At the ωB97M-V//ωB97X-D3(BJ) level, gaseous PMe2(NCO) (name: (isocyanato)dimethylphosphine) shows a change in the cation's energy on relaxing from the neutral's geometry of -0.71 eV.
According to HISS, interstitial C in monoclinic HfO2 (space group P21/c) (net spin 1 μB at charge -3 and 0 μB at charge -4, in a metastable form at charge -4) (remark: one charge is never the lowest (negative U); the same atoms are lower as another defect) has a mass-weighted displacement ΔQ between the charge states (-3/-4) of 7.89 amu^½ Å and a largest displacement of an atom between the charge states (-3/-4) of 0.47 Å.
At the r2SCAN+rVV10 level, the reaction O-Hf(MeCp)2(OMe)* + O3 → O-Hf(MeCp)(OMe)(MeCpO3)* (oxidant's insertion; following O-H* + Hf(MeCp)2Me(OMe) → O-Hf(MeCp)2(OMe)* + CH4; the grafted Hf is bonded to one O of the surface) on SiO2(101) surface (α-cristobalite) bearing 4.9 OH/nm² as single silanols (1.63 nm² cell) shows a zero-point correction to the activation barrier (from an intermediate) of 0.00 eV, a zero-point correction to the transition-state energy (relative to the separated reactants) of 0.05 eV, a zero-point correction to the adsorption energy before reaction of 0.04 eV and a zero-point correction to the reaction energy (from the separated reactants to the product) of 0.11 eV.
According to PBE0-D3(BJ), the gas-phase reaction In(OiPr)3 + H2O → In(OH)(OiPr)2 + iPrOH has a magnitude of the transition state's imaginary frequency of 911 cm-1, a O-H distance in the transition state (breaking bond) of 1.205 Å, a In-O distance in the transition state (breaking bond) of 2.143 Å, a O-H distance in the transition state (forming bond) of 1.228 Å and a In-O distance in the transition state (forming bond) of 2.171 Å.
At the r2SCAN on r2SCAN+rVV10 geometries level, an O atom (bonded to 2 Si of the surface; one of 2 alike) of reacted O2 (split into 2 × O (on Si)) on clean (010)-oriented NiSi surface (Pnma convention, b shorter than a and c) (coverage 0.89 per nm²) (remark: the thin slab distorts; the surface is metastable, as it has a lower form; other products may be lower) shows a Bader charge of O (ground state) of -1.59 e, a Bader charge of O (with the core hole, counting its charge) of -0.98 e and an adsorbate's gain of Bader electrons with the core hole (which overstates the charge transfer) of 0.40.
According to transition-state theory on optB88-vdW//r2SCAN+rVV10, the reaction Mo(CO)6 → Mo(CO)5* + CO on amorphous TiO2 surface with an OH density of 4.1 nm⁻² (1.46 nm² cell, gas at 10 Pa) (remark: r2SCAN+rVV10 missed its lab check on sticking probabilities; one patch of a glass that a learned potential made) has a Arrhenius activation energy of the reaction from the adsorbed state (250 °C) of 1.31 eV, a log10 of the rate constant of the reaction from the adsorbed state in s⁻¹ (250 °C) of 0.1, a log10 of the reverse rate constant in s⁻¹ (250 °C) of 6.9 and a log10 of the reaction probability per collision (250 °C) of -9.8.
According to r2SCAN+rVV10//rev-vdW-DF2, CH3I(ads) on W(110) (remark: the same calculation in rev-vdW-DF2 missed its lab check) has an adsorption energy (negative if bound) of -1.43 eV and a formation energy (against CH4(g), HI(g) and H2(g)) of -0.69 eV.
At the r²SCAN level, a Si-site vacancy paired with a N-site vacancy in beta-silicon nitride (on the N site with 3 Si neighbours at a mean 1.73 Å, net spin 2 μB at charge +1 and 1 μB at charge 0) (remark: this method missed its lab check) shows a transition level above valence band (+1/0) of 0.42 eV and a transition level below conduction band (+1/0) of 4.57 eV.
According to scalar-relativistic PBE0, an isolated pair of neutral Ne and Sn atoms (lowest electronic state found, relative to the separate atoms) (remark: not checked against measurements) has an interaction energy (0.5 Å apart) of 986.6 eV, an interaction energy (0.6 Å apart) of 557.8 eV, an interaction energy (0.7 Å apart) of 336.4 eV, an interaction energy (0.8 Å apart) of 214.6 eV, an interaction energy (0.9 Å apart) of 140.2 eV and an interaction energy (1 Å apart) of 88.55 eV.
At the B3LYP-D4/C-PCM level, the second transition state in the aqueous oxidation of the Si-Ge bond of Si(OSiH3)2(GeH3)-GeH3 (a cluster model of SiGe under its native oxide) by HO2⁻ (3 further explicit waters, etchant at 1 mol/L, multistep oxidation; at this point: Ge-O forms, Si-Ge breaks and O-O breaks) shows a Si-Ge distance (bond to the leaving group) of 2.564 Å and a magnitude of the imaginary frequency of 334 cm-1.
According to one-shot HSE06 on r2SCAN+rVV10 orbitals and geometries, an antipolar o-Hf0.5Zr0.5O2 (210) film (Pbca, freestanding, 7 cation layers thick) (indexed on a 10.0 × 5.2 × 5.1 Å cell, Hf and Zr in alternate planes, bare) (remark: not checked against measurements; the k-mesh can miss a band edge) has an ionisation energy (face with the higher vacuum level) of 6.36 eV, an ionisation energy (face with the lower vacuum level) of 6.12 eV, an electron affinity (face with the higher vacuum level) of 1.56 eV, an electron affinity (face with the lower vacuum level) of 1.32 eV and a calculated band gap (counting any surface states) of 4.80 eV.
At the r²SCAN level, interstitial Si in tantalum disilicide (space group No. 180) (remark: not checked against measurements) shows a migration volume (in the basal plane) of -1.8 Å³, a Vineyard attempt frequency (in the basal plane) of 30 THz and a magnitude of the saddle's imaginary frequency (in the basal plane) of 1.2 THz.